First-principles data

[DFT (r2SCAN)] tetragonal Zn3Fe in I4/mmm: largest site-resolved magnetic moment = 2.65 μB, volume magnetization μ0M = 0.00 T, magnitude of the spin polarization at the Fermi level = 0.0 %, FM stabilisation energy against the most favourable competing order = -149.6 meV per magnetic atom